DFT results

- C2 Ge1 Si1 [#123]: WC (remark: doubtful: it includes the strain energy of another functional's geometry) energy relative to the composition-weighted average of GeC and SiC in their Fm-3m forms 74.28 meV atom⁻¹